{"formula": "Al2GaIr2PdTi3", "sg": "Amm2, orthorhombic", "xc": "MS-PBEl", "reflectance at 589 nm [%]": 53.47, "refractive index at 589 nm": 3.725, "extinction coefficient at 589 nm": 3.113, "refractive index at 193 nm": 1.390, "extinction coefficient at 193 nm": 2.171}